Computed values

Formula, Symmetry, Method, Remark, Heat of formation [eV per atom]
Sn₃MoSe₈, #187, RPBE, doubtful: it includes the strain energy of another functional's geometry, -0.06
Ta5Nb5Ge6, Cm, PBEsol, -, -0.49
GeSb₂Se₄, #119, PBEsol, -, -0.17
LiCuAsCl, Pmmn, PBE+D4, doubtful: it includes the strain energy of another functional's geometry, -0.68
Zr₃Ta₃Al₂C₄, #156, PBEsol, -, -0.73
InAl₄Sb₅, #8, PBEsol, -, -0.10
SnCuO₂, #99, MACE-MPA-0 (machine-learned potential), doubtful: it includes the strain energy of another functional's geometry, -0.95
Ge₄S₃Te, #166, r2SCAN, -, -0.09
Li₂NbAsO₆, #146, r2SCAN, doubtful: it includes the strain energy of another functional's geometry, -2.16
Zn₆Te₅S, #157, MACE-MPA-0 (machine-learned potential), -, -0.54
Sn3C2Ge, P3m1, TPSS, doubtful: it includes the strain energy of another functional's geometry, 0.66
PtCo2Ni, P4/mmm, PBEsol, doubtful: it includes the strain energy of another functional's geometry, -0.04
In₃AlP₃Sb, #25, BLYP, -, -0.35
HfZrO₄, #119, PBEsol, -, -3.51
TaSi5C5Sn, Cm, PBE, -, 0.20
Fe₉Ga₂Ge, #139, PBE, -, -0.09